Computed values

wurtzite AlN (P63mc), Cd on Al's site
functional: r2SCAN meta-GGA
nearest-neighbour Cd–N distance, charge state 0: 2.13 Å
off-center distance of the Cd dopant, charge state 0: 0.05 Å
nearest-neighbour Cd–N distance, charge state -1: 2.17 Å
off-center distance of the Cd dopant, charge state -1: 0.03 Å

beta-trisilicon tetranitride, Cd atom occupying a Si lattice site
functional: r2SCAN meta-GGA
nearest-neighbour Cd–N distance, charge state -1: 2.05 Å
off-center distance of the Cd dopant, charge state -1: 0.14 Å
nearest-neighbour Cd–N distance, charge state -2: 2.07 Å
off-center distance of the Cd dopant, charge state -2: 0.11 Å

h-BN (P63/mmc), Cd on B's site
functional: DD-RSH-CAM
remark: this charge state isn't settled
nearest-neighbour Cd–N distance, charge state -2: 2.11 Å
off-center distance of the Cd dopant, charge state -2: 1.06 Å
nearest-neighbour Cd–N distance, charge state -3: 2.16 Å
off-center distance of the Cd dopant, charge state -3: 1.07 Å

wurtzite gallium mononitride, Cd atom occupying a Ga lattice site
functional: HSE06 hybrid DFT
nearest-neighbour Cd–N distance, charge state 0: 2.14 Å
off-center distance of the Cd dopant, charge state 0: 0.05 Å
nearest-neighbour Cd–N distance, charge state -1: 2.15 Å
off-center distance of the Cd dopant, charge state -1: 0.03 Å